- RbIrSe2 [R-3m]: r²SCAN harmonic mean of the directional hole effective masses 0.796 m0
- orthorhombic Cs4K2Rb2Se3S [Fmm2]: GGA-PBEsol (remark: doubtful) harmonic mean of the directional hole effective masses 2.048 m0
- monoclinic TiSnS2Te2 [C2]: TM harmonic mean of the directional hole effective masses 1.400 m0
- CsRb2Au3Br6 [C2/m]: GGA-PBEsol (remark: doubtful) harmonic mean of the directional hole effective masses 1.562 m0
- orthorhombic InGaAlN3 [Pmm2]: GGA-PBEsol harmonic mean of the directional hole effective masses 0.831 m0, isotropic shear modulus μ (Hill approximation) 86.60 GPa, E_Hill 222.4 GPa, Poisson's ratio from the Hill-averaged bulk and shear moduli 0.284, Vickers hardness (empirical model) 13.08 GPa
- tetragonal LiMnBr4 [I-4]: r²SCAN (remark: doubtful) harmonic mean of the directional hole effective masses 2.386 m0
- BeCd2Hg2Te5 [P1]: mBEEF harmonic mean of the directional hole effective masses 0.164 m0, formation energy referenced to the I-4 phases of BeCd4Te5 and BeHg4Te5 2.205 meV per atom
- cubic SrHfIrAl [F-43m]: LDA harmonic mean of the directional hole effective masses 0.292 m0, median photon energy hν for optical transitions 2.084 eV
- orthorhombic SrInAlTeSe3 [Aem2]: r²SCAN (remark: doubtful) harmonic mean of the directional hole effective masses 0.836 m0
- tetragonal Sr2Br3Cl [P-4m2]: GGA-PBEsol harmonic mean of the directional hole effective masses 0.859 m0, isotropic shear modulus μ (Hill approximation) 10.77 GPa, E_Hill 29.15 GPa, highest phonon frequency at q = 0 for the cell used in the calculation 150.0 cm-1, formation energy referenced to the Fm-3m phases of SrCl2 and SrBr2 11.03 meV per atom, Poisson's ratio from the Hill-averaged bulk and shear moduli 0.353
- Mg3AsClI2 [Pm]: GLLB-SC (remark: doubtful) harmonic mean of the directional hole effective masses 0.655 m0
- Cs3Rb5S4 [Pm]: r²SCAN (remark: doubtful) harmonic mean of the directional hole effective masses 2.872 m0